Computed values

near-interfacial V_O in an amorphous Al$_2$O$_3$/InGa$_3$Zn$_2$O$_8$ bilayer, both layers amorphous, 2.4 Å deep in the a-InGa$_3$Zn$_2$O$_8$ layer measured from interface 1, bonded to 2 Ga and 2 Zn by TASK (remark: one site in one model; shallow levels aren't counted; includes a wider rearrangement of the stack; a lower structure may be missing) => stable charge state at the a-InGa$_3$Zn$_2$O$_8$ VBM 2 e, most stable charge state when E$_F$ lies at the CBM of a-InGa$_3$Zn$_2$O$_8$ 0.00 e
near-interfacial V_O in an amorphous HfO$_2$/InGa$_3$Zn$_2$O$_8$ bilayer, both layers amorphous, 2.5 Å from interface 1 on the amorphous InGa$_3$Zn$_2$O$_8$ side by HISS (remark: one site in one model; shallow levels aren't counted; includes a wider rearrangement of the stack; a lower structure may be missing) => stable charge state at the a-InGa$_3$Zn$_2$O$_8$ VBM 2 e, most stable charge state when E$_F$ lies at the CBM of a-InGa$_3$Zn$_2$O$_8$ 0.00 e